Within HSE06, PtAg15 (space group P-6m2) is found to have a formation energy of 0.0 eV/atom.

Within TASK, C4H12Br4FeAs (space group F-43m) (+4.5% shear strain between [001] and [110]) is found to have a largest spin moment on one atom of 3.992 μB.

Be₈CoIrAl₂ (space group P4̄m2, no. 115) (at 6 GPa) was studied in PBEsol, where its hole mass (harmonic mean over directions) equals 0.327 m_e and its median energy of the optical transitions equals 2.924 eV.

In₃AlGa₂P₃Sb₃ (space group P31c, no. 159) was studied in SCAN (remark: doubtful: it includes the strain energy of another functional's geometry), where its formation energy equals -0.2 eV/atom.

Within optPBE-vdW, Ru2CoSi (space group F-43m) is found to have a volume of 13 Å³/atom.

Within LDA, Co3Ir3Al5Ge (space group Cmm2) is found to have a net magnetic moment of 0.1 μB/atom.

ordered Cd₀.₅Zn₀.₅Te (space group Pna2₁, no. 33) (-3.6% [001] uniaxial strain, lateral dimensions fixed) was studied in r²SCAN, where its calculated band gap equals 1.6 eV.

Ti₂RuNi₂Ga₅ (space group P4/mmm, no. 123) was studied in r²SCAN, where its formation energy equals -0.4 eV/atom.